First-principles data

[PET-OMat-S (machine-learned potential)] Mo2Mn2CrFe (C2/m): ΔE_mix vs. R-3m Mo2Cr3Fe and R-3m Mo2Mn3Fe = -13.76 meV per atom